{"compound": "Br2 Co1 O3 Sb2", "system": "Pb substitutional on Sb (Pb_Sb) in a sheet, 12.5% Pb", "method": "DFT-PBEsol", "remark": "not the ground state; doubtful", "work function [eV]": 5.2}
{"compound": "Cr1 W1", "system": "(001)-oriented slab, about 12 Å thick, with Mo for the outermost W", "method": "DFT (LDA)", "work function [eV]": 4.3}
{"compound": "(10-10) Si1 Ti2 surface", "space_group": "P-62m", "system": "17.7 Å film", "method": "DFT-HSE06", "work function [eV]": 3.9}
{"compound": "(001) Ba1 Sr1 surface", "space_group": "I4₁/amd", "system": "9.6 Å film", "method": "DFT-HSE06", "work function [eV]": 2.4}
{"compound": "(001) Au8 Hf2 Zn1 surface", "space_group": "Immm", "system": "12.7 Å film", "method": "N12", "work function [eV]": 4.0}
{"compound": "(100) Au2 Rh1 Y1 surface", "space_group": "I4/mmm", "system": "8.0 Å film", "method": "DFT-PBEsol", "work function [eV]": 4.0}
{"compound": "(100) Ge2 Pd2 Pt1 surface", "space_group": "Cmc2₁", "system": "3.8 Å film", "method": "DFT-PBEsol", "work function [eV]": 4.8}
{"compound": "Zr2PtPdGa2", "space_group": "P-6m2", "system": "(11-20) surface, 11.2 Å film", "method": "optPBE-vdW", "work function [eV]": 4.7}
{"compound": "(10-10) B8 AlP surface", "system": "18.6 Å film", "method": "r2SCAN+rVV10", "work function [eV]": 6.0}
{"compound": "(010) Pt2 Ru5 surface", "space_group": "Immm", "system": "3.8 Å film", "method": "DFT-r2SCAN", "work function [eV]": 5.1}
{"compound": "B19 TiAu", "space_group": "Pmma", "system": "(100) surface, 9.2 Å film", "method": "DFT-r2SCAN", "work function [eV]": 4.3}
{"compound": "(001) Nb1 Pt3 Rh1 surface", "space_group": "Cmcm", "system": "7.7 Å film", "method": "optB86b-vdW", "work function [eV]": 5.2}
{"compound": "Ba1 Ga3 Mg1", "system": "(100)-oriented slab, about 14 Å thick, with Al for the outermost Ga", "method": "HISS", "work function [eV]": 3.5}
{"compound": "(001) Al1 Se8 W4 surface", "space_group": "F-43m", "system": "10.1 Å film", "method": "DFT-HSE06", "work function [eV]": 4.7}
{"compound": "Hf3IrAl3Si2", "space_group": "P-62m", "system": "(10-10) surface, 22.7 Å film", "method": "optB88-vdW", "work function [eV]": 3.9}
{"compound": "(100) tetragonal MoB surface", "system": "7.8 Å film", "method": "DFT-PBEsol", "work function [eV]": 4.5}